{"formula": "perovskite O₃RuY(100) surface", "case": "11.6 Å slab", "xc": "vdW-DF-C09", "remark": "doubtful", "WF [eV]": 4.36}
{"formula": "Zr3Au", "sg": "P4/mmm", "case": "(110) surface, 6.8 Å film", "xc": "HISS+SOC", "WF [eV]": 3.82}